Simulation summary

With RPBE + transition-state theory with a kT/h prefactor, we obtain for a •N=Si2 center near the interface of Si₃N₄ on Si(001) (1.6 Å into the amorphous Si3N4 from interface 1, total charge 0, reaction: N-H → bare N + H in a nearby bond) (remark: one path at one site in one model; the bonds that change differ from those named; not checked against measurements) a base-10 logarithm of the zero-point-corrected forward rate in s⁻¹ at 125 °C of -11.7 and a base-10 logarithm of the zero-point-corrected forward rate in s⁻¹ at 400 °C of -1.4.
With transition-state theory with Eckart tunneling on ωB97M-V//ωB97X-D3(BJ) (ωB97X-V for some structures), we obtain for the gas-phase oxygen transfer MoCp(CO)(NO) + N2O → MoOCp(CO)(NO) + N2 (remark: this method missed its lab check on rates; overstated, as the saddle lies below the reactants; a far lower saddle may exist) a base-10 logarithm of the high-pressure-limit probability of reaction per collision at 100 °C of -4.9, a base-10 logarithm of the high-pressure-limit probability of reaction per collision at 200 °C of -4.9, a base-10 logarithm of the high-pressure-limit probability of reaction per collision at 300 °C of -4.8 and a base-10 logarithm of the high-pressure-limit probability of reaction per collision at 400 °C of -4.8.
Calculations on Cᵢ-Be(C) in diamond (C) (charge -1, spin 1/2, about C1 symmetry, nucleus: C with 4 C at 1.45 to 1.58 Å, 2.15 Å from the atom with the most spin) with DD-PBE0 on HSE06 geometries (remark: this charge is never the stable one) yield a ¹³C isotropic hyperfine parameter a_iso of 75.1 MHz, a ¹³C anisotropic hyperfine parameter b (A∥ = a + 2b) of 5.38 MHz and a N↑ − N↓ in the atom's Voronoi cell of 0.043 electrons.
Calculations on the reaction NH2N(CH3)2(g) → NH2* + N(CH3)2* (dissociative adsorption; NH2 goes to the As atom and N(CH3)2 to the Ga atom) at two bonded surface atoms (bare Ga and bare As) on clean GaAs (110) (A = 1.35 nm² per surface cell) with rev-vdW-DF2//r2SCAN+rVV10 (remark: r2SCAN+rVV10 missed its lab check on barriers; a spin crossing wasn't calculated) yield a surface reaction barrier from the adsorbed reactant, E_act of 1.34 eV, an apparent activation energy (TS relative to the separated reactants) of 0.10 eV and a reverse barrier of 1.13 eV.
With DFT-r2SCAN, we obtain for vacancy-mediated Ca diffusion in intermetallic RuAl (Pm3̄m) (on the Ru sublattice, in a pair with one Ru vacancy) (remark: this method missed its lab check; an upper bound) a Q at fixed vacancy concentration of 1.85 eV.
With ωB97M-V/C-PCM//B3LYP-D4, we obtain for the aqueous reaction H2O2 + H16GeOSi9 (SMILES O[Si]12[SiH2][SiH]3[SiH2][SiH]([SiH2][SiH]([SiH2]3)[GeH2]1)[SiH2]2) → H2O + H16GeO2Si9 (SMILES O[Si]12[O][GeH2][SiH]3[SiH2][SiH]([SiH2][SiH]([SiH2]3)[SiH2]1)[SiH2]2) (undissociated solutes at 1 mol L⁻¹ in pure water, no explicit solvent molecules) (remark: checked against only a few measurements) a G(products) − G(reactants) at 25 °C of -424.8 kJ/mol.
With harmonic transition-state theory on RPBE//rev-vdW-DF2, we obtain for the reaction AlH(Me-amd)* → Al(Me-amd)* + H* on Ni(111) (Me-amd: N,N'-dimethylacetamidinate) (remark: no saddle, as the path falls straight to the products) a log10 of the forward rate coefficient in s⁻¹ at 200 °C of 13.0, a log10 of the forward rate coefficient in s⁻¹ at 300 °C of 13.1, a log10 of the forward rate coefficient in s⁻¹ at 400 °C of 13.1 and a base-10 logarithm of the per-site reverse rate constant in s⁻¹ at 300 °C and unit coverages of -4.7.
With a collision-limit estimate on PBE0-D3(BJ), we obtain for the gas-phase reaction Ga(C5Me5) → Ga + C5Me5 (remark: not checked against measurements) a log₁₀ of the upper-bound high-pressure-limit rate coefficient in s⁻¹ at 200 °C of -17.9, a log₁₀ of the upper-bound high-pressure-limit rate coefficient in s⁻¹ at 300 °C of -11.8 and a log₁₀ of the upper-bound high-pressure-limit rate coefficient in s⁻¹ at 400 °C of -7.5.
Calculations on the Cr(Mg) defect in magnesium oxide MgO (charge +2, spin 1, about C2h symmetry, nucleus: Cr with 6 O at 1.92 to 1.99 Å, part of the defect and with the most spin) with DFT-HSE06 (remark: transition-metal guests' couplings missed their lab check; the orbital term is left out, and may be large) yield an isotropic ⁵³Cr hyperfine coupling constant of 28.7 MHz and an anisotropic hyperfine constant b of ⁵³Cr (A∥ = a + 2b) of -13.5 MHz.
With r2SCAN+rVV10, we obtain for the reaction P=O + H2 → P(H)-OH of one molecule with one P=O bond in phosphorus-doped oxide (PSG) with 1 P per 8 Si (Si₃₂P₄O₇₄ cell) (one 1.45 Å P=O double bond chosen for a low-energy product, attacked P bonded to 4 O, the doubly bonded O bonded to 1 P) (remark: the glass is a bond-switching model; other bonds change too; the highest of 2 saddles; rough, as the saddle's unstable mode wasn't resolved; a higher saddle may lie on the way) a zero-point correction to E_TS, with the free gas and the empty glass as reference of 0.24 eV.
Calculations on an O atom (bonded to 1 In, 2 Ga and 1 Zn at 1.88 to 2.29 Å) in amorphous In-Ga-Zn oxide (In:Ga:Zn = 2:1:2) (defect-free, quenched sample 5) with HSE06 on r2SCAN geometries (remark: such values missed their lab check; a learned potential made the glass) yield a NQCC C_Q for ¹⁷O of 1.36 MHz.
With DFT-r2SCAN, we obtain for an O atom (bonded to 2 In and 1 Ga; 2.82 Å from the defect) at two interstitial H from a split H2 (charge 0; as one H on metal and a hydroxyl; the metals nearest to either H are In at 1.8 Å, Ga at 2.3 Å, In at 2.7 Å, In at 2.7 Å and In at 2.8 Å) in amorphous indium-gallium oxide (1:1 In:Ga) (remark: such values missed their lab check; a learned potential made the glass) a NQCC C_Q for ¹⁷O of 5.58 MHz and a quadrupole asymmetry parameter η of 0.30.
Calculations on the aqueous cleavage of the Si-O bond of SiF-O at a bridgehead of the cage Si(OSiH2O)3SiH (a cluster model of SiO2) by HF with H3O⁺ (3 further explicit waters, etchant at 1 mol/L, its parts already together, associative path) with PBE0-D3(BJ)/SMD//B3LYP-D4 (remark: this method missed its lab check) yield a Gibbs free energy of association of the separated reactants into the reactant complex at 25 °C of 35.8 kJ/mol, a Gibbs energy of activation for TS1 measured from the separated reactants (Si-F formation and H transfer, 25 °C) of 73.2 kJ/mol, a Gibbs free energy at 25 °C of adduct intermediate Int1 referenced to the infinitely separated reactants of 61.3 kJ/mol, a ΔG(IM2) relative to isolated reactants (adduct, T = 25 °C) of 55.1 kJ/mol and a relative free energy of the product complex (PC) at 25 °C, with the sum of the isolated reactants set to zero of 14.7 kJ/mol.
Calculations on the second transition state in the aqueous cleavage of the Si-H bond of Si(SiH3)3-H (a cluster model of silicon) by OH⁻ (4 further explicit waters, etchant at 1 mol/L, associative path; at this point: Si-H breaks and H transfer) with B3LYP-D4/C-PCM yield a silicon–hydrogen separation along the bond to the leaving group of 2.136 Å and a modulus of the imaginary frequency ω_i of 506 cm⁻¹.
With LAK ΔSCF on r2SCAN geometries, we obtain for an In atom (neighbours O at 2.06, 2.13, 2.14, 2.20 and 2.24 Å; nearest metal Ga at 3.05 Å; 2.21 Å from the defect) at an O vacancy (charge +2; the missing O was bonded to 1 In and 2 Ga; nearest metals Ga at 2.1 Å, In at 2.2 Å, Ga at 2.6 Å, Ga at 2.8 Å and In at 3.6 Å) in amorphous indium-gallium oxide (2:1 In:Ga) (remark: not checked against measurements; a learned potential made the glass; includes a lasting rearrangement of the glass; without the cell's charged background, about 0.2 eV higher per unit of positive charge) an E_B(In 3d) − ⟨E_B(In 3d, defect-free film)⟩ of 0.56 eV.
Calculations on an iridium adatom on gold (100) with DFT-PBEsol (remark: the same calculation in r2SCAN+rVV10 missed its lab check on barriers; the adatom is metastable, as it's lower once it enters or rearranges the surface; functionals disagree on its spin) yield a ΔE_hop, easy direction of 1.669 eV and a surface exchange barrier of 0.155 eV.
Calculations on the Re(Ga) defect in CuAu-I ordered GaInAs₂ (P4̄m2) (ordered alloy, ground-state structure in each charge state) with DD-r2SCAN (remark: not checked against measurements) yield a relaxation volume of the defect with charge +1, electron chemical potential at the VBM of 0.8 Å^3, a relaxation volume in charge state +1 with the Fermi level at the conduction band minimum of 16.8 Å^3, a formation energy shift per percent of tensile biaxial (001) strain, q = +1, at E_F = E_V of -34 meV/% and a slope of defect formation energy vs. tensile strain, uniaxial stress loading along tetragonal [100], charge +1, Fermi level at VBM of -17 meV/%.
With RPBE on rescaled r2SCAN geometries, we obtain for a freestanding 0.48 nm thick membrane with (101̄0) surface orientation, made of Re (P6₃/mmc) (thickness 4 atomic layers, two Re-terminated surfaces, each cut 0.80 Å above the underlying layer, T = 300 K, I ∥ [0001]) (remark: not checked against measurements) a ballistic Landauer conductance per width of 6.96 G₀/nm, a Sharvin conductance per unit area of 1.12 ×10¹⁵ S/m², a (G_bal/A)/(G_bal/A)_bulk of 0.751 and a fraction of bulk conductivity at the same constant scattering time of 0.667.
With ωB97M-V/SMD//B3LYP-D4, we obtain for the joint attack of HF and H₃O⁺ on SiF₃-OTi(OH)₃ (a cluster representing titanium silicate) that breaks the Si–O bond in water (associative reaction path, 1 M etchant as a preformed complex, 3 added explicit waters) (remark: this method missed its lab check; includes the metal's uptake of water; the metal may hold too few waters; forms with a further bridge, which can be much lower, were left out) a relative electronic energy of the product complex (separated reactants set to zero) of -128.6 kJ/mol.
With DFT-r2SCAN, we obtain for an O atom (neighbours Ga at 1.90 Å (which has 5 O), In at 2.12 Å (5 O), In at 2.14 Å (5 O); 2.47 Å from the defect) at interstitial H (charge -1; as H on metal; nearest metals Ga at 1.6 Å, In at 2.1 Å, Ga at 2.8 Å, Ga at 2.8 Å and Ga at 2.8 Å) in amorphous indium-gallium oxide (1:2 In:Ga) (remark: not checked against measurements; a learned potential made the glass; usually not the lowest form at this charge; without the cell's charged background, about 0.2 eV higher per unit of positive charge; with the core hole its sign may differ) an initial-state O 1s core-level shift (CLS) from the mean O binding energy in the defect-free film of -0.44 eV and a ΔE_B(O 1s, initial state) with respect to the same site in the defect-free cell of -0.41 eV.
With RPBE on rescaled r2SCAN geometries, we obtain for a pair of substitutional Ti and S atoms on the Mo sublattice of Mo (Im3̄m) (separated by 4.30 Å, their lattice sites by 4.46 Å, 2 host atoms adjacent to both, 108-site supercell) (remark: the same calculation in r2SCAN missed its lab check on indium's pairs in Cu and Ag) a pair binding energy (positive when binding is favorable) of -0.014 eV.
With RPBE on r2SCAN geometries, we obtain for one impact of a neutral 25 eV Br atom on rearranged form of amorphous Si3N4 with F and NH (incident along the normal, aimed at a point 0.1 Å from the highest Si atom, on a line that passes 0.69 Å from F 0.6 Å above the top and 0.10 Å from Si 0.8 Å below the top, slab at 0 K, at the moment of the greatest force on the projectile) (remark: not checked against measurements; one trajectory, not a mean; a learned potential made the glass) a system potential energy measured from that of the unperturbed target and the free projectile of 5.38 eV.
Calculations on an O atom (in C12H21O5Ti; bonded to O and C; one of 2 alike) of the adsorbed product of the step O-Ti(C5Me5)(OMe)2* + O3 → O-Ti(OMe)2(C5Me5O3)* (earlier: Ti(C5Me5)(OMe)3 binds at O-H and loses OMe as MeOH) on OH-terminated α-cristobalite SiO₂(101) bearing 4.9 single Si–OH groups per square nanometer (θ = 0.61 nm⁻²) with r2SCAN on r2SCAN+rVV10 geometries (remark: the product may have lower forms; less sure, as electrons probably drifted into a level that the hole pulls down) yield an atoms-in-molecules (AIM) charge on O with the core vacancy present and its charge counted of -0.29 e and a gain in QTAIM electron population of the adsorbate due to the core hole (exaggerates the charge transfer) of 0.09.
Calculations on intermetallic Al₃Sc (Pm3̄m) (L1_2 structure, at 4 GPa hydrostatic pressure, uniaxial tension along [111], other stresses relaxed, stress and strain measured from the pressurized state) with RPBE yield a tensile stress (true) at 1% extension of 1.90 GPa, a tensile stress (true) at 2.5% extension of 4.46 GPa, a tensile stress (true) at 5% extension of 8.05 GPa, a tensile stress (true) at 7.5% extension of 10.9 GPa, a tensile stress (true) at 10% extension of 13.3 GPa and a tensile stress (true) at 12.5% extension of 15.2 GPa.